First-principles data

crystal; case; theory; remark; quadrupole coupling C_Q of ⁶⁷Zn [MHz]
InGaZnO4 in a low-density amorphous state at 5.24 g/cm³; "Zn atom (bonded to 4 O; 3.65 Å from the defect) at interstitial H (charge -1; as a hydroxyl; nearest metals Ga at 2.5 Å, In at 2.6 Å, Zn at 2.8 Å, In at 3.0 Å and In at 3.1 Å)"; HSE06 on r2SCAN geometries; "such values missed their lab check; a learned potential made the glass; metals trap two of the electrons, and in HSE06 such forms are almost never as stable as charge +1"; -18.4